Relaxed structures from a DFT study of the reaction GeH4(g) → GeH3* + H* (dissociative adsorption; GeH3 goes to the Ge atom and H to the Si atom) at the two atoms of one dimer (bare Si and bare Ge) on clean Si(001)-2×1

They can include metastable forms and reference structures, such as a clean host or a free molecule. Learned potentials proposed many of the starting structures, and made any amorphous part.

A slab (Ge2H36Si111), relaxed in r2SCAN+rVV10 with the first 64 atoms held:
149
Lattice="15.3748 0 0 0 15.3748 0 0 0 25" pbc="T T F"
H 1.922 0.789 6
H 5.766 0.789 6
H 9.609 0.789 6
H 13.453 0.789 6
H 1.922 3.055 6
H 5.766 3.055 6
H 9.609 3.055 6
H 13.453 3.055 6
H 1.922 4.633 6
H 5.766 4.633 6
H 9.609 4.633 6
H 13.453 4.633 6
H 1.922 6.899 6
H 5.766 6.899 6
H 9.609 6.899 6
H 13.453 6.899 6
H 1.922 8.476 6
H 5.766 8.476 6
H 9.609 8.476 6
H 13.453 8.476 6
H 1.922 10.742 6
H 5.766 10.742 6
H 9.609 10.742 6
H 13.453 10.742 6
H 1.922 12.32 6
H 5.766 12.32 6
H 9.609 12.32 6
H 13.453 12.32 6
H 1.922 14.586 6
H 5.766 14.586 6
H 9.609 14.586 6
H 13.453 14.586 6
Si 1.922 1.922 6.968
Si 5.766 1.922 6.968
Si 9.609 1.922 6.968
Si 13.453 1.922 6.968
Si 1.922 5.766 6.968
Si 5.766 5.766 6.968
Si 9.609 5.766 6.968
Si 13.453 5.766 6.968
Si 1.922 9.609 6.968
Si 5.766 9.609 6.968
Si 9.609 9.609 6.968
Si 13.453 9.609 6.968
Si 1.922 13.453 6.968
Si 5.766 13.453 6.968
Si 9.609 13.453 6.968
Si 13.453 13.453 6.968
Si 0 1.922 8.327
Si 3.844 1.922 8.327
Si 7.687 1.922 8.327
Si 11.531 1.922 8.327
Si 0 5.766 8.327
Si 3.844 5.766 8.327
Si 7.687 5.766 8.327
Si 11.531 5.766 8.327
Si 0 9.609 8.327
Si 3.844 9.609 8.327
Si 7.687 9.609 8.327
Si 11.531 9.609 8.327
Si 0 13.453 8.327
Si 3.844 13.453 8.327
Si 7.687 13.453 8.327
Si 11.531 13.453 8.327
Si 3.889 0 9.675
Si 7.645 0 9.675
Si 11.568 0 9.693
Si 15.34 0 9.694
Si 3.88 3.843 9.692
Si 7.65 3.843 9.693
Si 11.57 3.845 9.677
Si 15.33 3.843 9.673
Si 3.89 7.687 9.673
Si 7.645 7.687 9.674
Si 11.566 7.687 9.693
Si 15.339 7.687 9.693
Si 3.881 11.532 9.692
Si 7.65 11.532 9.693
Si 11.57 11.53 9.677
Si 15.33 11.532 9.673
Si 1.94 -0.001 10.942
Si 9.595 0 10.942
Si 1.905 3.842 10.938
Si 9.62 3.846 10.948
Si 1.941 7.687 10.938
Si 9.593 7.687 10.942
Si 1.905 11.532 10.937
Si 9.62 11.529 10.948
Si 5.767 0 11.127
Si 13.452 3.842 11.123
Si 5.767 7.687 11.126
Si 13.452 11.532 11.123
Si 13.454 0 11.156
Si 5.765 3.843 11.156
Si 13.452 7.687 11.156
Si 5.765 11.532 11.156
Si 1.922 1.923 12.268
Si 9.61 1.92 12.27
Si 1.926 5.764 12.263
Si 9.605 5.767 12.272
Si 1.926 9.61 12.264
Si 9.605 9.607 12.271
Si 1.922 13.451 12.268
Si 9.61 13.454 12.271
Si 13.453 1.935 12.549
Si 5.773 5.778 12.548
Si 13.455 5.751 12.546
Si 5.773 9.597 12.548
Si 13.454 9.624 12.546
Si 13.454 13.44 12.549
Si 5.769 1.909 12.551
Si 5.768 13.466 12.551
Si 3.74 1.811 13.802
Si 7.796 1.813 13.805
Si 0.105 2.035 13.802
Si 11.427 2.03 13.803
Si 11.418 5.632 13.773
Si 0.109 5.651 13.794
Si 3.743 5.878 13.799
Si 7.791 5.897 13.814
Si 3.743 9.499 13.798
Si 7.792 9.478 13.814
Si 0.109 9.723 13.794
Si 11.418 9.744 13.774
Si 0.106 13.337 13.803
Si 11.428 13.346 13.803
Si 3.739 13.565 13.802
Si 7.796 13.562 13.805
Si 0.979 -0.001 14.532
Si 10.554 0 14.537
Si 2.865 3.846 14.535
Si 8.665 3.856 14.526
Si 0.987 7.687 14.518
Si 2.865 11.53 14.536
Si 8.665 11.519 14.525
Ge 10.606 7.687 14.701
Si 10.89 3.844 15.245
Si 10.889 11.532 15.244
Si 3.201 0.001 15.258
Si 8.332 0 15.26
Si 0.639 3.846 15.261
Si 3.205 7.689 15.256
Si 8.231 7.687 15.346
Si 0.638 11.526 15.263
H 13.786 7.663 16.119
H 11.338 7.684 16.524
Ge 12.747 7.679 17.23
H 12.782 6.417 18.069
H 12.8 8.952 18.051
